The undissociated screw dislocation in cubic GaP in F-43m, no. 216 (Burgers vector 1/2⟨110⟩, line along ⟨110⟩, core structure: shuffle set, in the middle of a six-membered ring, dipole array with cores 19 Å apart) was studied in HSE06 on r2SCAN geometries (remark: the same calculation in r2SCAN missed its lab check; the lowest core is split in two, so its energy depends on the cell), where its excess core energy per unit length over the most stable r2SCAN core structure equals 0.094 eV/Å.